At the r2SCAN level, Ru5Pt4 in I4/mmm shows a density of states within about 0.2 eV of the Fermi level of 0.851 states/eV per atom.
According to HSE06, Au₂Nb₃ in I4/mmm (remark: doubtful: it includes the strain energy of another functional's geometry) has a formation energy of -0.18 eV per atom.
According to SevenNet-l3i5 (machine-learned potential), Cr₄Ta₅ in I4/mmm (-3% isotropic strain within the (110) plane) has a volume of 15.1 Å³ per atom.
According to vdW-DF-C09, ordered Hf₀.₇₅Zr₀.₂₅O₂ in P4̄m2 (remark: doubtful) has a hole mass (harmonic mean over directions) of 1.188 m_e.
At the vdW-DF3-opt1 level, CuAgO₂ in P2₁/c (sheared by +3.6% between the [100] and [010] axes) shows an energy relative to the unstrained cell of 2.067 meV/atom and a shear stress of 1.571 GPa.
At the LDA level, CHI₃ in P6₃ (external pressure of 3 GPa) shows a volume of 22.8 Å³ per atom.
At the SCAN+rVV10 level, WTaSSe₃ in P3̄m1 (external pressure of 8 GPa) shows a volume of 18.4 Å³ per atom.
At the rVV10 level, BaCd2 in Imma shows a calculated band gap of 0.00 eV.
At the HSE06 level, PbNi₅Ge in P4/mmm (at the lattice parameters of Pt₅PbGe) shows a bulk modulus of 28 GPa.
At the PET-OMat-S (machine-learned potential) level, PdFe6 in C2/m shows a volume of 12.3 Å³ per atom.
At the HSE06 level, LaRbSe₂ in R3̄m shows a calculated band gap of 3.04 eV.
At the HSE06+D3 level, C₂₀H₁₆Br₂ in P1̄ shows a mean electron effective mass of 1.58 electron masses.
At the r2SCAN+D3(BJ) level, C₁₈H₈B₂N₄O₄ in P1̄ (external pressure of 3 GPa) shows a lowest optical phonon at the zone centre (negative if imaginary) of 37.14 cm⁻¹.
According to HSE12, WMo2S5Te in P3m1 has a calculated band gap of 0.55 eV.
According to optB88-vdW, Rh₂PtMn in P4/mmm (external pressure of 2.5 GPa) has a density of states within about 0.2 eV of the Fermi level of 1.305 states/eV per atom, a mean Fermi velocity of 3.138 10⁵ m/s, a spin polarisation near the Fermi level of 52.92 % and a largest spin moment on one atom of 3.146 μB.
At the r2SCAN level, MoV₂Se₄Te₂ in P3m1 (at the lattice parameters of Ta₂MoSe₄Te₂) shows a density of states within about 0.2 eV of the Fermi level of 0.253 states/eV per atom, a spin polarisation near the Fermi level of 44.30 % and a largest spin moment on one atom of 1.245 μB.
At the MACE-MPA-0 (machine-learned potential) level, Al₃Sr₃Si₂SbO₁₄ in P321 (+1.5% isotropic strain within the (0001) plane) shows a volume of 13.4 Å³ per atom.
According to r2SCAN, Cu₅Ru₃Nb₈ in P4mm has a density of states within about 0.4 eV of the Fermi level of 0.691 states/eV per atom, a shear modulus (Hill average) of 55.75 GPa, a Young's modulus (Hill average) of 153.0 GPa, an elastic constant C11 of 302.7 GPa, an elastic constant C12 of 136.5 GPa and an elastic constant C13 of 165.8 GPa.
According to SevenNet-l3i5 (machine-learned potential), La₂SrBaN₂O₂ in R3m (R3m atomic arrangement with 10% mixed pairs) has a formation energy of -1.91 eV per atom.
According to r2SCAN, La₂Ba₂O₅ in P2₁/c (-0.75% isotropic strain within the (001) plane) has a volume of 18.0 Å³ per atom.
According to r2SCAN, AuPt₂ in Fd3̄m (at the lattice parameters of Pt₂Cu) has a calculated band gap of 0.00 eV.
At the r2SCAN+rVV10 level, Ni3Te4 in R-3m shows a volume of 21.0 Å³ per atom.
At the r2SCAN level, Pt₄GeTe₅ in R3̄m (+1.2% isotropic strain within the (112̄0) plane) shows a lattice constant c of 48.78 Å, a density of 11.11 g/cm³, a mean distance to the nearest neighbour of 2.777 Å, a shortest distance from Te to its first shell of neighbours of 2.741 Å, a longest distance from Te to its first shell of neighbours of 2.960 Å and a strain normal to the (11-20) plane of -1.107 %.
According to r2SCAN, Hf₄BC₃ in Pm3̄m (+2.4% axial strain along [111] at fixed cross-section) has a mean distance to the nearest neighbour of 2.357 Å, a shortest distance from Hf to its first shell of neighbours of 2.357 Å and a longest distance from Hf to its first shell of neighbours of 2.357 Å.